DFT results

Within r2SCAN+rVV10, Ba6PdSb2 in P-62m is found to have a Fermi-level density of states of 0.86 per eV per atom. Tl₄Sc₃USe₈ in R3̄m was studied in r2SCAN+rVV10, where its formation energy from the elements equals -1.38 eV per atom. Within r2SCAN, La₂PdPt in P2₁/m is found to have a real part of the dielectric constant at a wavelength of 633 nm of 0.37 and an imaginary part of the relative permittivity at 633 nm of 15. Within r2SCAN+U, LiCrGe₂O₆ in C2/c is found to have a stiffness matrix element C46 of -6.8 GPa.